r²SCAN+rVV10 predicts that HgIBr (space group Cmc2_1, no. 36) has an E_form of -0.43 eV/atom.

r2SCAN gives Ag2ZnGaF7 (space group Imma, no. 74) an E_form of -2.21 eV/atom.

r2SCAN predicts that perovskite NdCrO3 has an E_form of -3.16 eV/atom.

r2SCAN predicts that Ag8Zn4In (space group C2/m, no. 12) has an E_form of -0.01 eV/atom.

r2SCAN gives Y3Fe2Ga3O12 garnet an E_form of -2.70 eV/atom.

r2SCAN gives RhPd2 (space group I4/mmm) an E_form of 0.05 eV/atom.

r2SCAN gives Zr5TcZn4 (space group P4/mmm, no. 123) an E_form of -0.37 eV/atom.

r2SCAN gives NiGaSn (space group F-43m) an E_form of -0.24 eV/atom.

r2SCAN predicts that Pd15TiSe32 (space group P1) has an E_form of -0.34 eV/atom.

r²SCAN+rVV10 predicts that MnCr2Te4 (space group C2/m) has an E_form of -0.48 eV/atom.

r²SCAN+rVV10 predicts that Sr2LaGa11O20 (space group Cm, no. 8) has an E_form of -2.42 eV/atom.

r2SCAN predicts that Ba7SrTa32O88 (space group P312, no. 149) has an E_form of -3.19 eV/atom.

r²SCAN+rVV10 predicts that Ta3Ge (space group P4_2/n, no. 86) has an E_form of -0.34 eV/atom.

r2SCAN gives orthorhombic CaNbO3 an E_form of -3.07 eV/atom.

r2SCAN predicts that TaPt6Zn (space group P4/mmm, no. 123) has an E_form of -0.64 eV/atom.

r2SCAN gives ScCo3Zn9 (space group C2/m, no. 12) an E_form of -0.14 eV/atom.

r²SCAN+rVV10 gives CuZn2AlSe4 (space group I-42m, no. 121) an E_form of -0.78 eV/atom.

r2SCAN predicts that Mo3Zn2AlN (space group Fd-3m, no. 227) has an E_form of -0.28 eV/atom.

r²SCAN+rVV10 predicts that Ge3AsTe4 (space group Imm2, no. 44) has an E_form of 0.03 eV/atom.

r²SCANh gives Mg3CdGa8Sn4N16 (space group I-4m2, no. 119) an E_form of -0.45 eV/atom.

r²SCAN+rVV10 predicts that Co2Al3 (space group I4/mmm, no. 139) has an E_form of -0.45 eV/atom.

r²SCAN+rVV10 gives Pb3GeTe4 (space group P4/mmm) an E_form of -0.33 eV/atom.

r²SCAN+rVV10 gives Sr2MgUO6 (space group P21/c) an E_form of -3.35 eV/atom.

r²SCAN+U predicts that double perovskite Sr2CoTeO6 has an E_form of -2.24 eV/atom.

r²SCAN+rVV10 predicts that Sn2GeO6 (space group P4_2/mnm, no. 136) has an E_form of -1.91 eV/atom.

r²SCAN+rVV10 predicts that Sc4AsTe3 (space group Cmmm, no. 65) has an E_form of -1.42 eV/atom.

r²SCAN+rVV10 predicts that Mg8Cd16Zn7MnSe32 (space group I-4, no. 82) has an E_form of -0.93 eV/atom.

r2SCAN gives PdAl31O48 (space group R3, no. 146) an E_form of -3.20 eV/atom.

HSE06 predicts that Ca8Mn8AlSi7O32 (space group P1, no. 1) has an E_form of -2.79 eV/atom.

r2SCAN gives TbPdGa (space group Pnma, no. 62) an E_form of -0.95 eV/atom.

r2SCAN predicts that Sr32V7MoN32 (space group P1) has an E_form of -1.09 eV/atom.

rev-vdW-DF2 predicts that BTe (space group R-3m) has an E_form of 0.18 eV/atom.